Y2SiI in P6_3/mmc, #194, pair: I Si by a learned potential, in random cells that it relaxed and DFT didn't => MLIP ordering energy 182 meV/atom
Re3BeAlSi4 in Imm2, #44, pair: Be Si by a learned potential, in random cells that it relaxed and DFT didn't => MLIP ordering energy 2 meV/atom
Ti2W4Tc in I4/mmm, pair: Ti W by a learned potential, in random cells that it relaxed and DFT didn't => MLIP ordering energy 54 meV/atom
SrRh2Ga2 in I4/mmm, #139, pair: Ga Rh by a learned potential, in random cells that it relaxed and DFT didn't => MLIP ordering energy 278 meV/atom
CoRh2Zn in Fm-3m, #225, pair: Co Zn by a learned potential, in random cells that it relaxed and DFT didn't => MLIP ordering energy 5 meV/atom